Computed values

With r2SCAN ΔSCF on r2SCAN+rVV10 geometries, we obtain for a surface Ir atom (bonded to 9 Ir, and to O of the adsorbate; level with the adsorbate-free surface's top heavy atom; one of 3 alike) beside intact adsorbed Ir(acac)3 on clean Ir(111) (coverage = 0.63/nm2) (remark: its lab check passed, but had no case like this) an Ir 4f7/2 core-level binding energy relative to E_F (calibrated against one experimental peak) of 60.72 eV, a ΔBE(Ir 4f7/2) vs. the substrate peak of -0.08 eV, an initial-state component of the Ir 4f7/2 binding energy shift with respect to the substrate line of -0.17 eV and a relaxation contribution to the Ir 4f7/2 chemical shift with respect to the substrate peak of 0.09 eV.